When the BaGa (100) surface (I4/mmm, #139) (d_slab = 7.3 Å) is calculated with v2-sregTM, the DOS within ~0.2 eV of EF is 1.043 states/eV per atom.